Computed values

GGA-PBEsol gives K₂MgSnSe₄ (I4̄) a static dielectric constant of 12.0.
GGA-PBEsol gives Ga₂SiTe (I4̄2d) (under uniaxial strain of -1% in the [001] direction) (remark: doubtful) a static dielectric constant of 16.8.